{"compound": "F7 Nb3", "space_group": "Cmce, orthorhombic", "system": "(0 1 0) facet, slab: large", "method": "r²SCAN", "energy of adsorption of CO (r²SCAN meta-GGA) [eV]": -0.61}
{"compound": "Al1 Au1 Cu3", "space_group": "P2₁3, cubic", "system": "slab: large", "method": "r²SCAN", "remark": "−0.85 eV on another face", "energy of adsorption of CO (r²SCAN meta-GGA) [eV]": -1.19}
{"compound": "Mg1 Pt2 Sc1", "space_group": "Fm-3m, cubic", "system": "(1 1 0) facet, slab: large", "method": "r²SCAN", "energy of adsorption of CO (r²SCAN meta-GGA) [eV]": -1.43}
{"compound": "Al3 W1", "space_group": "I4/mmm, tetragonal", "system": "(1 1 2) facet, slab: large", "method": "r²SCAN", "energy of adsorption of CO (r²SCAN meta-GGA) [eV]": -2.33}
{"compound": "MgPt3Al4", "space_group": "R-3m", "system": "(0001) surface, slab: large", "method": "r²SCAN", "energy of adsorption of CO (r²SCAN meta-GGA) [eV]": -0.94}